| compound | symmetry | system | theory | theoretical VBM–CBM gap [eV] |
|---|---|---|---|---|
| Ni7Si | Fm-3m | +2.4% uniaxial strain along [111] | DFT-PBEsol | 0.00 |